| formula | space group | functional | distance to the next valence band of its spin [eV] |
|---|---|---|---|
| Ba2AgPuO6 | I4/m, #87 | r2SCAN | 0.00 |
| K2UNp2Se6 | C2/m, #12 | r2SCAN+rVV10 | 0.01 |